Simulation summary

* S$_{2}$Se$_{2}$SiSn, 2D sheet: DFT-LDA (remark: doubtful: the cell and its end members may not have kept one structure) energy of mixing from SiSSe and SnSSe as such sheets 43.38 meV/atom